Simulation summary

melt-quenched amorphous InGaZnO4 (quench rate 270 K/ps), In atom (bonded to 6 O; 3.04 Å from the defect) at interstitial H (charge -1; as a hydroxyl; nearest metals Ga at 2.3 Å, Ga at 2.6 Å, In at 2.9 Å, Ga at 2.9 Å and Zn at 3.0 Å) by r2SCAN (remark: such values missed their lab check, which had only other elements; a learned potential made the glass; metals trap two of the electrons, and in HSE06 such forms are almost never as stable as charge +1; includes a lasting rearrangement of the glass) => quadrupole coupling C_Q of ¹¹⁵In 166 MHz, field-gradient asymmetry η 0.52